tetragonal Pd$_{2}$CuSn (space group P4/mmm), neutral Cu antisite on the Sn site (CuSn), 32-atom cell, chemical potentials of the pure elements by r2SCAN meta-GGA -> defect formation enthalpy ΔH$_{f}$ 0.47 eV
triclinic Au$_{3}$Sn$_{3}$BiSb$_{2}$ (space group P1) by vdW-DF2 (remark: doubtful: it includes the strain energy of another functional's geometry) -> formation energy from the elements 0.13 eV per atom
orthorhombic GeO (space group Imm2), sheet, 1 monolayer by HSE06 hybrid DFT -> E$_{vac}$ − E$_{CBM}$ 2.64 eV
tetragonal CuCd$_{6}$InO$_{8}$ (space group P$\bar{4}$2m), neutral O monovacancy (VO) (next to 3 Cd and 1 Cu), 32-atom cell, chemical potentials of the pure elements by r2SCAN meta-GGA (remark: doubtful: it relaxed to a cell whose proportions differ from the given one's by over 8%) -> defect formation enthalpy ΔH$_{f}$ 2.36 eV
InAl5Se5S (space group Cm) by r2SCAN+D3(BJ) -> V/N 25.0 Å³ per atom
monoclinic ordered Ga$_{0.5}$Al$_{1.5}$BP$_{3}$ (space group C2), neutral Al antisite on the P site (AlP) (next to 2 Al and 2 B), 36-atom cell, chemical potentials of the pure elements by r2SCAN+SOC (remark: doubtful: it includes the strain energy of another functional's geometry) -> defect formation enthalpy ΔH$_{f}$ 2.53 eV
cubic Rb$_{2}$MnHgCl$_{6}$ (space group Fm$\bar{3}$m), (100) face, film 10.8 angstroms in thickness by r2SCAN meta-GGA (remark: not the ground state) -> magnetic moment 0.50 μ_B/atom
wolframite-type MgMoO$_{4}$, In-for-Mo substitution (InMo), 1 out of 4 by optB88-vdW -> total magnetic moment per cell 3 μ_B, largest single-site spin moment (m$_{max}$) 0.722 μ_B